formula; space group; method; remark; energy relative to the composition-weighted average of ScGe2SbSe5 and ScGe2SbS5 in their Cm forms [meV per atom]
monoclinic ScGe2SbSe4S; Cm, no. 8; PET-OMat-S (machine-learned potential); doubtful: the cell and its end members may not have kept one structure; 0.129
ScGe2SbSe2S3; Cm; DFT (LDA); doubtful: it includes the strain energy of another functional's geometry; 6.508